First-principles data

Formula & Symmetry & Functional & Calculated energy band gap [eV] \\
\hline
SrSnBi2 & P4/mmm & HSE & 0.00 \\
ordered Zr0.5Ti0.5S3 & Pm & HSE & 1.48 \\